HSE06 run on cubic Y2O3 [Ia-3], Bi on Y's site, charge -3, spin 1/2, on the Y site with 6 O at a mean 2.28 Å, about C1 symmetry, nucleus: O with 3 Y at 2.20 to 2.26 Å and 1 Bi at 2.36 Å, 2.36 Å from the atom with the most spin (remark: this charge is never the stable one) finished: p contribution to the site's PAW-sphere spin magnetisation = 0.033 electrons
optB88-vdW//rev-vdW-DF2 run on surface reaction SiCl4(a) → SiCl3(a) + Cl(a) on the Si termination of Mo3Si(110) in the presence of 5.9 preadsorbed Si atoms per nm², 1.35 nm² surface supercell (remark: the same calculation in rev-vdW-DF2 missed its lab check on clean surfaces' barriers) finished: Ea from the adsorbed reactant = 1.11 eV, activation energy of the reverse reaction from the separately adsorbed products = 1.22 eV, apparent activation energy relative to the gas-phase reactant = 0.58 eV
HSE06 on r2SCAN geometries run on amorphous mixed oxide of indium, gallium and zinc in the atomic proportions 2:1:2, O atom (bonded to 1 In and 2 Zn at 1.86 to 2.10 Å), defect-free, melt-quenched sample 6 (remark: such values missed their lab check; a learned potential made the glass) finished: C_Q(¹⁷O) = 3.56 MHz
r²SCAN run on amorphous oxide of In and Zn in the atomic ratio 5:1, In atom (bonded to 5 O; to 6 O without the defect; 2.65 Å from the defect) at an O vacancy (charge 0; the missing O was bonded to 3 In; nearest metals In at 1.5 Å, In at 1.9 Å, In at 2.7 Å, In at 2.8 Å and Zn at 2.9 Å) (remark: not checked against measurements; a learned potential made the glass; with the core hole its sign may differ) finished: initial-state In 1s core-level binding energy shift relative to the In average in the defect-free film = 0.20 eV, initial-state indium 1s core-electron binding energy minus that of the same atom without the defect = 0.75 eV
harmonic transition-state theory on optB88-vdW//rev-vdW-DF2 run on dissociation of adsorbed AlH2(acac) into adsorbed AlH2 and adsorbed acetylacetonate on the (111) surface of Pt, acac: acetylacetonate (remark: the same calculation in rev-vdW-DF2 missed its lab check on barriers; a bond is so stretched that an adsorbate may be little more than its pieces; the path may rise further; only an estimate, as no saddle converged; further bonds break past the saddle) finished: log10(k_rev/s⁻¹) at 300 °C, per site at unit coverages = 4.3
PBEsol run on α-cristobalite SiO2(101) with 4.9 single silanols per nm², band of the Si-O stretch of OH bonded to Hf and Si (one mode per cell) at the reacting site after the step Hf-O-H* + Ti(OMe)4 → Hf-O-Ti(OMe)3* + MeOH (earlier: HfCl4 binds at O-H and loses Cl as HCl, then H2O replaces the grafted group's Cl with OH, releasing HCl (three times)), 1.6 nm² cell (remark: the product may have lower forms) finished: average bond length for the stretching mode = 1.675 Å
r2SCAN on HSE06 geometries run on monoclinic HfO2 [P21/c], S on O's site next to Sn on Hf's site, charge +1, spin 1/2, on the O site with 3 Hf at a mean 2.08 Å, about C1 symmetry, nucleus: Sn with 5 O at 2.01 to 2.22 Å and 1 S at 2.33 Å, part of the defect, 2.33 Å from the atom with the most spin (remark: this charge is never the stable one) finished: net spin within the atom's Voronoi cell = 0.001 electrons
RPBE run on C54 TiSi2 with Co substituted on Si sites at the (131) twin boundary, one solute atom per 0.73 nm², Miller indices for the setting with short a, intermediate b and long c (remark: not checked against measurements) finished: effect of solute on work of separation, per solute atom, Rice-Wang (positive = cohesion-enhancing, negative = embrittling), without solute rearrangement to other surface sites = 0.70 eV
PBEsol on HSE06 geometries run on beta-silicon nitride [P6_3/m], (Ge_Si–P_Si) defect complex, charge 0, spin 1/2, about C1 symmetry, nucleus: Si with 4 N at 1.66 to 1.74 Å, 2.99 Å from the atom with the most spin (remark: this charge is never the stable one) finished: net spin within the atom's Voronoi cell = 0.028 electrons
HSE06 run on zircon-type ZrSiO4, (Y_Zr–V_O) defect complex, charge 0, spin 1/2, about Cs symmetry, nucleus: O with 1 Si at 1.63 Å and 2 Zr at 2.13 to 2.32 Å, 3.31 Å from the atom with the most spin, mean of 2 alike (remark: this charge is never the stable one) finished: ¹⁷O HFC principal value Aii (lowest in magnitude) = -1.71 MHz, intermediate-magnitude principal value of the ¹⁷O hyperfine tensor = -1.86 MHz, oxygen-17 hyperfine interaction tensor eigenvalue farthest from zero = -6.56 MHz, core correction A1c to the ¹⁷O Fermi-contact hyperfine coupling = 1.07 MHz
harmonic transition-state theory on RPBE//rev-vdW-DF2 run on the reaction Ni(EtCp)* → Ni* + (EtCp)* on Ni/Si-terminated NiSi(010) (axes b < a < c) finished: decadic logarithm of the forward rate coefficient in s⁻¹ at 200 °C = 5.0, decadic logarithm of the forward rate coefficient in s⁻¹ at 300 °C = 6.4, decadic logarithm of the forward rate coefficient in s⁻¹ at 400 °C = 7.4, log10(k_rev/s⁻¹) at 300 °C, per site at unit coverages = 5.6
PBEsol on HSE06 geometries run on ZB gallium arsenide, Ta_i, charge +1, spin 1, about C3v symmetry, nucleus: Ga with 4 As at 2.38 to 2.55 Å and 1 Ta at 2.69 Å, 2.69 Å from the atom with the most spin, mean of 3 alike finished: net spin within the atom's Voronoi cell = 0.052 electrons
r2SCAN on r2SCAN+rVV10 geometries run on bare α-Al2O3(0001), Cl atom (bonded to Al of the surface; one of 2 alike) of reacted SiCl2 (split into Si (on O) and 2 × Cl (on Al)), coverage 0.73 per nm² (remark: other products may be lower) finished: Bader effective charge of chlorine in the ground state = -0.82 e, Cl Bader charge (core-hole state, incl. hole charge) = 0.03 e, core-hole-induced increase in the adsorbate's Bader electron count (overestimates CT) = 0.15, highest minus lowest initial-state Cl 2p3/2 core-level shift (CLS) among like atoms = 0.09 eV
r²SCAN run on 4H-silicon carbide, (Cl_C–Sc_Si) defect complex, 4H host, defect charge 0, C site (C–Si 4 × 1.89 Å) and Si site (Si–C 4 × 1.88–1.89 Å) (remark: such values missed their lab check; the frozen core may make Si's shifts 10 to 20% too large) finished: initial-state Si 2p BE shift vs. pristine bulk (one atom at 2.9 Å from the defect center, lower-valued of 2 distinct environments there) = 0.94 eV, initial-state Si 2p core-level shift (CLS, binding-energy scale) from pristine bulk for one atom in the shell 2.9 Å from the defect center, higher in value of the shell's 2 site classes = 1.00 eV, initial-state Si 2p core-level shift ΔEB with respect to the perfect crystal for the atom at 3.3 Å from the defect centre = -0.80 eV, initial-state chemical shift of the Si 2p binding energy with respect to the defect-free host, averaged over 3 atoms located 3.7 Å from the center of the defect = 0.02 eV
r2SCAN+rVV10 run on H-covered AlN(0001), neutral P atom on N's site, H on three top atoms in four, 1.00 nm² cell (remark: includes a rearrangement of the surface; its k-points omit Γ, so the gap may be too wide) finished: calculated slab gap (with surface states) for P in the second atomic layer = 3.97 eV, calculated slab band gap including surface states, with P in the sixth atomic layer = 3.97 eV
RPBE on r2SCAN geometries run on Al3Ru2 [I4/mmm], Hf_Al, most stable of the symmetry-inequivalent sites (remark: not checked against measurements) finished: defect formation energy of dissolved Hf, chemical potentials fixed by bulk Hf and bulk Al = -0.31 eV